Simulation summary

Task: estimate the r2SCAN+rVV10 result for Hf1 Pb1 S3(001) surface in Pnma.
Answer: surface energy 0.30 J/m2

Q: What does r2SCAN+rVV10 give for the (110) surface of Y5CdTe4 in I4/m?
A: The work function is 3.12 eV.

Q: What does r2SCAN+rVV10 give for Bi1 O2 Zr2 in I4/mmm?
A: The density is 8.72 g/cm³, the energy above competing phases is 56 meV/atom, the cohesive energy is 6.47 eV/atom and the states at Fermi level is 0.30 per eV per atom.

Q: What does HSE give for Al4 As1 P3 in P4̄3m?
A: The volume is 21.1 Å³/atom.